Computed values

1. NiAl2 (space group P-3m1): PBEsol (remark: doubtful: differences from other cells or methods may come from unequal k-meshes, smearings or other settings; without LO-TO splitting) top zone-centre optical mode 363 cm-1
2. GeMg2Se3 (space group P-3m1): PBE (remark: without LO-TO splitting) top zone-centre optical mode 299 cm-1